{"formula": "Y3Ag3SnSe8", "sg": "R-3m", "case": "Pb substituting for Ag, 1 in 6", "xc": "r²SCAN", "substitutional energy [eV]": -0.86}
{"formula": "Sc2Pt4AlSi", "sg": "Amm2", "case": "Ag substituting for Pt (next to 2 Al, 4 Pt, 4 Sc and 1 Si), 1 in 24", "xc": "r²SCAN", "substitutional energy [eV]": 1.72}
{"formula": "tetragonal ordered Ga0.4Al0.6N", "sg": "I-4m2, #119", "case": "tin incorporated on the aluminum sublattice (site 1 of 2), substituted fraction x = 1/15", "xc": "r²SCAN", "substitutional energy [eV]": 5.72}
{"formula": "Bi2OS2", "sg": "Ibam", "case": "Mg substituting for Bi, 1 in 12", "xc": "PET-OMat-S+D3(BJ) (machine-learned potential)", "substitutional energy [eV]": -1.79}
{"formula": "Bi2Sb4Te9", "sg": "P3m1", "case": "Pb substituting for Sb (site 2 of 4), 1 in 12", "xc": "vdW-DF-C09", "substitutional energy [eV]": -0.19}
{"formula": "monoclinic Rh2Mn3Se8", "sg": "C2/m, #12", "case": "ruthenium incorporated on the rhodium sublattice, substituted fraction x = 1/4", "xc": "GGA-PBEsol", "remark": "not the ground state; doubtful: this method may have relaxed the cell to another structure than the given one", "substitutional energy [eV]": 0.42}
{"formula": "monoclinic Ta2PtS6", "sg": "C2/m, #12", "case": "bromine incorporated on the sulfur sublattice (site 2 of 3), substituted fraction x = 1/18", "xc": "rVV10", "substitutional energy [eV]": 0.41}
{"formula": "monoclinic Al7Au2Sr3", "sg": "C2/m, #12", "case": "tin incorporated on the aluminum sublattice (7-fold site), substituted fraction x = 1/21", "xc": "GGA-PBEsol", "substitutional energy [eV]": -0.20}
{"formula": "Hg6SeTe5", "sg": "P2", "case": "Cl substituting for Te (site 1 of 3), 1 in 10", "xc": "r²SCAN+SOC", "remark": "doubtful: it includes the strain energy of another functional's geometry", "substitutional energy [eV]": -0.16}
{"formula": "D022 titanium trialuminide", "case": "ruthenium incorporated on the aluminum sublattice (site 2 of 2), substituted fraction x = 1/27", "xc": "LDA", "remark": "doubtful: it includes the strain energy of another functional's geometry", "substitutional energy [eV]": 0.45}
{"formula": "MgAu3Cu", "sg": "C2/c", "case": "Pb substituting for Mg, 1 in 6", "xc": "r²SCAN+rVV10", "remark": "doubtful: it includes the strain energy of another functional's geometry", "substitutional energy [eV]": 1.80}
{"formula": "monoclinic germanium disulfide", "sg": "Pc, #7", "case": "boron incorporated on the germanium sublattice (site 5 of 6), substituted fraction x = 1/12", "xc": "HSE", "remark": "doubtful: it includes the strain energy of another functional's geometry", "substitutional energy [eV]": 1.29}
{"formula": "trigonal ordered Hf0.25Zr0.75SSe", "sg": "P3, #143", "case": "arsenic incorporated on the sulfur sublattice (next to 1 Hf and 2 Zr), substituted fraction x = 1/12", "xc": "MACE-MPA-0+D3(BJ) (machine-learned potential)", "substitutional energy [eV]": 2.35}
{"formula": "α-lithium oxide", "case": "selenium incorporated on the lithium sublattice, substituted fraction x = 1/16", "xc": "HSE", "substitutional energy [eV]": 5.57}
{"formula": "Cd3Se2Te", "sg": "P31m", "case": "Al substituting for Cd (next to 4 Se), 1 in 18", "xc": "GGA-PBEsol", "remark": "doubtful", "substitutional energy [eV]": 0.33}
{"formula": "SnGe3Si6", "sg": "I-4m2", "case": "Ga substituting for Si (next to 2 Ge and 2 Si), 1 in 30", "xc": "SCAN+rVV10", "remark": "doubtful: it includes the strain energy of another functional's geometry", "substitutional energy [eV]": 0.26}
{"formula": "trigonal MoSSe", "sg": "P3m1, #156", "case": "bismuth incorporated on the selenium sublattice (site 3 of 3), substituted fraction x = 1/12", "xc": "rev-vdW-DF2", "substitutional energy [eV]": 2.12}
{"formula": "r-boron nitride", "case": "oxygen incorporated on the nitrogen sublattice, substituted fraction x = 1/32", "xc": "r²SCAN+rVV10", "substitutional energy [eV]": 1.68}
{"formula": "orthorhombic pentaniobium trisilicide", "sg": "Fmmm, #69", "case": "lithium incorporated on the silicon sublattice (site 2 of 3), substituted fraction x = 1/12", "xc": "GGA-PBEsol", "remark": "doubtful", "substitutional energy [eV]": 2.80}
{"formula": "rhombohedral yttrium oxychloride", "case": "tellurium incorporated on the chlorine sublattice, substituted fraction x = 1/8", "xc": "r²SCAN+D3(BJ)", "substitutional energy [eV]": 3.97}
{"formula": "hexagonal Al2Ni3Sr", "sg": "P6/mmm, #191", "case": "indium incorporated on the aluminum sublattice, substituted fraction x = 1/12", "xc": "PET-OMat-S (machine-learned potential)", "substitutional energy [eV]": 0.91}
{"formula": "monoclinic GaFe8Sc3", "sg": "Cm, #8", "case": "osmium incorporated on the iron sublattice (site 1 of 4), substituted fraction x = 1/24", "xc": "r²SCAN+rVV10", "remark": "doubtful: it includes the strain energy of another functional's geometry", "substitutional energy [eV]": -0.23}
{"formula": "rhombohedral nickel selenide", "sg": "R-3m, #166", "case": "copper incorporated on the nickel sublattice, substituted fraction x = 1/14", "xc": "optB88-vdW", "remark": "doubtful: it includes the strain energy of another functional's geometry", "substitutional energy [eV]": 0.36}
{"formula": "orthorhombic Ga3Pt4Ba2Sb", "sg": "C222, #21", "case": "lanthanum incorporated on the barium sublattice, substituted fraction x = 1/6", "xc": "WC", "remark": "doubtful: it includes the strain energy of another functional's geometry", "substitutional energy [eV]": -0.52}
{"formula": "cubic ZrSr2GeO6", "sg": "Fm-3m, #225", "case": "aluminum incorporated on the germanium sublattice, substituted fraction x = 1/4", "xc": "PET-OMat-S (machine-learned potential)", "substitutional energy [eV]": -2.11}
{"formula": "Ge3Si", "sg": "P21/m", "case": "Ga substituting for Ge (site 4 of 6), 1 in 24", "xc": "GGA-PBEsol", "substitutional energy [eV]": 0.22}
{"formula": "CuInCrS4", "sg": "Imma", "case": "Fe substituting for Cu, 1 in 4", "xc": "MACE-MPA-0 (machine-learned potential)", "substitutional energy [eV]": 0.00}
{"formula": "trigonal MoHfCN", "sg": "P31m, #157", "case": "bismuth incorporated on the molybdenum sublattice (3-fold site), substituted fraction x = 1/9", "xc": "GGA-PBEsol", "substitutional energy [eV]": 2.27}
{"formula": "Rb2MnCl4", "sg": "I4/mmm", "case": "Br substituting for Cl (next to 1 Mn), 1 in 16", "xc": "GGA-PBEsol", "substitutional energy [eV]": 0.30}
{"formula": "cubic NiIrV6", "sg": "Pm-3, #200", "case": "ruthenium incorporated on the iridium sublattice, substituted fraction x = 1/4", "xc": "r²SCAN", "substitutional energy [eV]": 0.93}
{"formula": "4H-germanium", "sg": "P63/mmc, #194", "case": "substitutional ruthenium atom (site 2 of 2), substituted fraction x = 1/32", "xc": "BLYP", "remark": "doubtful: it includes the strain energy of another functional's geometry", "substitutional energy [eV]": 0.85}
{"formula": "cubic NiIrNbMg", "sg": "F-43m, #216", "case": "ruthenium incorporated on the iridium sublattice, substituted fraction x = 1/8", "xc": "HSE", "substitutional energy [eV]": 0.67}